Simulation summary

Formula  System  Functional  Remark  Result
hybrid organosilica glass (SiCOH) with CH2 substituted for one in four bridging oxygens (simulation cell Si32C16O48H32)  reaction Si-C + H2O → Si-OH + H-C of one molecule with one Si-C bond, at one 1.87 Å bond picked for a low product, with the attacked Si bonded to 2 O and 2 C, and the leaving C to 2 H and 2 Si at angles of 107°, 111° and 116° to the bond, with the molecule beside it, before it reacts  r2SCAN+rVV10  the glass is a bond-switching model  distance between the attacked Si and the leaving C 1.87 Å; distance between the attacked Si and the O of the molecule 4.89 Å; distance between the O of the molecule and the transferred H 0.97 Å; d(C_leaving–H_transferred) 6.27 Å
organosilicate glass (SiCOH) with two methyl groups to three Si (modelled as Si27C18O45H54)  reaction Si-CH3 + CH3OH → Si-OCH3 + CH4 of one molecule with one Si-CH3 bond, at one 1.83 Å bond picked as typical, with the attacked Si bonded to 3 O and 1 C, and the leaving C to 3 H and 1 Si at angles of 108°, 111° and 113° to the bond, with the molecule beside it, before it reacts  r2SCAN+rVV10  the glass is a bond-switching model  distance between the attacked Si and the leaving C 1.84 Å; distance between the attacked Si and the O of the molecule 2.96 Å; distance between the O of the molecule and the transferred H 0.97 Å; d(C_leaving–H_transferred) 2.76 Å
hydrogenated a-SiC containing 42 atom % H (Si40C44H60 supercell)  reaction Si-C + NH3 → Si-NH2 + H-C of one molecule with one Si-C bond, at one 1.9 Å bond picked as typical, with the attacked Si bonded to 4 C, and the leaving C to 2 H and 2 Si at angles of 106°, 108° and 109° to the bond, with the molecule beside it, before it reacts  r2SCAN+rVV10  the glass is a bond-switching model  distance between the attacked Si and the leaving C 1.90 Å; distance between the attacked Si and the N of the molecule 5.65 Å; distance between the N of the molecule and the transferred H 1.02 Å; d(C_leaving–H_transferred) 6.37 Å
Si40O40N18C10H14 model of amorphous SiOCN with 11 at.% hydrogen  reaction Si-C + H2O → Si-OH + H-C of one molecule with one Si-C bond, at one 1.98 Å bond picked for a low transition state and for a low product, with the attacked Si bonded to 2 O, 1 N and 1 C, and the leaving C to 2 H and 2 Si at angles of 97°, 109° and 140° to the bond, in the product  r2SCAN+rVV10  the glass is a bond-switching model  distance between the attacked Si and the leaving C 3.49 Å; distance between the attacked Si and the O of the molecule 1.62 Å; distance between the O of the molecule and the transferred H 2.46 Å; d(C_leaving–H_transferred) 1.09 Å
H-free amorphous silicon oxycarbide with 9 at.% C (Si42C10O64 model)  reaction Si-C + HF → Si-F + H-C of one molecule with one Si-C bond, at one 1.89 Å bond picked as typical, with the attacked Si bonded to 3 O and 1 C, and the leaving C to 4 Si at angles of 107°, 114° and 117° to the bond, with the molecule beside it, before it reacts  r2SCAN+rVV10  the glass is a bond-switching model  distance between the attacked Si and the leaving C 1.89 Å; distance between the attacked Si and the F of the molecule 2.99 Å; distance between the F of the molecule and the transferred H 0.96 Å; d(C_leaving–H_transferred) 3.72 Å
amorphous hydrogenated silicon carbonitride (a-SiCN:H) containing 39 at.% hydrogen (Si36N22C28H54 model)  reaction Si-C + HCl → Si-Cl + H-C of one molecule with one Si-C bond, at one 1.89 Å bond picked for a low transition state and for a low product, with the attacked Si bonded to 1 H, 1 N and 2 C, and the leaving C to 1 H and 3 Si at angles of 90°, 110° and 146° to the bond, in the product  r2SCAN+rVV10  the glass is a bond-switching model  distance between the attacked Si and the leaving C 3.84 Å; distance between the attacked Si and the Cl of the molecule 2.09 Å; distance between the Cl of the molecule and the transferred H 3.87 Å; d(C_leaving–H_transferred) 1.10 Å
Si28B24N54C8H10 model of amorphous SiBCN with 8 at.% hydrogen  reaction Si-C + H2 → Si-H + H-C of one molecule with one Si-C bond, at one 1.77 Å bond picked for a low transition state and for a low product, with the attacked Si bonded to 2 N and 1 C, and the leaving C to 1 B and 2 Si at angles of 110° and 117° to the bond, with the molecule beside it, before it reacts  r2SCAN+rVV10  the glass is a bond-switching model  distance between the attacked Si and the leaving C 1.77 Å; separation between the Si under attack and the incoming molecule's attacking H 3.43 Å; H···H distance (attacking atom of the molecule to transferred atom) 0.75 Å; d(C_leaving–H_transferred) 4.01 Å
amorphous hydrogenated silicon carbonitride (a-SiCN:H) containing 21 at.% hydrogen (Si46N32C26H28 model)  reaction Si-C + HF → Si-F + H-C of one molecule with one Si-C bond, at one 1.88 Å bond picked as typical, with the attacked Si bonded to 4 C, and the leaving C to 1 H and 3 Si at angles of 92°, 113° and 137° to the bond, in the product  r2SCAN+rVV10  the glass is a bond-switching model  distance between the attacked Si and the leaving C 2.47 Å; distance between the attacked Si and the F of the molecule 1.66 Å; distance between the F of the molecule and the transferred H 1.99 Å; d(C_leaving–H_transferred) 1.09 Å